Calculated properties

ZnCd3SeTe3 (R3m) was studied in HSE06 (remark: doubtful: it includes the strain energy of another functional's geometry), where its E_f equals -0.59 eV/atom.